DFT results

MFM capacitor at V = 0 (film: Pca21 Hf0.5Zr0.5O2 (001), both electrodes: TiN (111) with Ti termination), 8 cation planes thick, ordered alloy, rock-salt TiN strained to fit the film, abrupt single-domain model, polarization counted from cubic fluorite, with 1/2 O removed and 1/2 F added for each outermost cation at its top interface, polarized toward the top interface | r2SCAN+rVV10 (remark: not checked against measurements; the reference film became distorted at an interface; includes any change in the interface's reconstruction) | energy change from the stoichiometric interface (relative to O2 and F2 at 0 K, uncorrected) 0.64 eV per O replaced
ferroelectric orthorhombic (Pca2_1) Hf0.5Zr0.5O2(111) sandwiched between short-circuited Ir(111) electrodes, 6 cation planes thick, ordered alloy, fcc Ir strained to fit the film, abrupt single-domain model, polarization counted from cubic fluorite, with 1/2 O removed and 1/2 F added for each outermost cation at its top interface, polarized toward the top interface | LDA on r2SCAN+rVV10 geometries (remark: not checked against measurements; includes any change in the interface's reconstruction) | energy change from the stoichiometric interface (relative to O2 and F2 at 0 K, uncorrected) -0.47 eV per O replaced
(001)-oriented polar orthorhombic Hf0.5Zr0.5O2 film (space group Pca2_1) between two short-circuited RuAl(110) electrodes, 8 cation planes thick, ordered alloy, CsCl-type RuAl strained to fit the film, abrupt single-domain model, polarization counted from cubic fluorite, with 1/2 O removed and 1/2 N added for each outermost cation at its top interface, polarized away from the top interface | LDA on r2SCAN+rVV10 geometries (remark: not checked against measurements; includes any change in the interface's reconstruction) | energy change from the stoichiometric interface (relative to O2 and N2 at 0 K, uncorrected) 2.42 eV per O replaced
MFM capacitor at V = 0 (film: Pca21 Hf0.5Zr0.5O2 (001), both electrodes: RuO2 (100) with O termination), 8 cation planes thick, ordered alloy, rutile RuO2 strained to fit the film, abrupt single-domain model, polarization counted from cubic fluorite, with 1/2 O removed and 1/2 N added for each outermost cation at its top interface, polarized toward the top interface | RPBE on r2SCAN+rVV10 geometries (remark: not checked against measurements; an electrode reconstructed; an energy is sensitive to spin; the film became distorted at an interface; the reference film became distorted at an interface; includes any change in the interface's reconstruction) | energy change from the stoichiometric interface (relative to O2 and N2 at 0 K, uncorrected) 2.97 eV per O replaced
a shorted capacitor of polar (Pca21) HfO2 (001) between Mo(110) electrodes, 8 cation planes thick, bcc Mo strained to fit the film, abrupt single-domain model, polarization counted from cubic fluorite, with 1/2 O removed and 1/2 N added for each outermost cation at its top interface, polarized toward the top interface | LDA on r2SCAN+rVV10 geometries (remark: not checked against measurements; includes any change in the interface's reconstruction) | energy change from the stoichiometric interface (relative to O2 and N2 at 0 K, uncorrected) 2.02 eV per O replaced